DFT results

Pb₄CdSeSTe₃ (No. 8) was studied in DFT (PBEsol), where its heat of formation equals -0.39 eV per atom.
eulytite (bismuth orthosilicate) was studied in BEEF-vdW, where its heat of formation equals -2.09 eV per atom.
VMoSi₂Ge₂ (No. 39) was studied in r2SCAN meta-GGA, where its heat of formation equals -0.23 eV per atom.
SnP₂O₆F₂ (No. 147) was studied in DFT-LDA (remark: doubtful: it includes the strain energy of another functional's geometry), where its heat of formation equals -2.49 eV per atom.
Within DFT (PBEsol), MnFe₆Al₅ (No. 65) is found to have a heat of formation of -0.30 eV per atom.
Sc₈Au₆InSn (No. 12) was studied in PET-OMAD-S (machine-learned potential), where its heat of formation equals -0.76 eV per atom.
Within BLYP, CaZnAl (No. 44) (remark: doubtful: it includes the strain energy of another functional's geometry) is found to have a heat of formation of -0.44 eV per atom.
Within DFT-LDA, ZrGe₃O₈ (No. 3) (remark: doubtful: it includes the strain energy of another functional's geometry) is found to have a heat of formation of -2.45 eV per atom.
RaAg₂SiSe₄ (No. 23) was studied in PET-MAD-S 1.6 (machine-learned potential) (remark: doubtful: it relaxed to a cell whose proportions differ from the given one's by over 8%), where its heat of formation equals -0.90 eV per atom.
Zr₄AsSe₃S₂ (No. 12) was studied in r2SCAN meta-GGA, where its heat of formation equals -1.59 eV per atom.
Within r2SCAN meta-GGA, LaZrPd₂ (No. 123) is found to have a heat of formation of -0.70 eV per atom.
A nanosheet of Hf₂ZrTiSe₈ (No. 12) (1L) was studied in PET-OMAD-S+D3(BJ) (machine-learned potential), where its heat of formation equals -1.07 eV per atom.